D022 VAl3, (110) plane strained biaxially by +2%, remaining dimensions unchanged
functional: HSEsol
average DOS within approximately ±0.2 eV of the Fermi level: 0.126 states/eV per atom

SrMg2Sb2O8 (No. 147)
functional: DFT (r2SCAN)
arithmetic mean of the Voigt and Reuss shear moduli: 19.03 GPa
isotropic Young's modulus in the Voigt–Reuss–Hill (VRH) scheme: 52.43 GPa
elastic constant C11: 114.3 GPa
elastic constant C12: 64.68 GPa
elastic constant C13: 47.63 GPa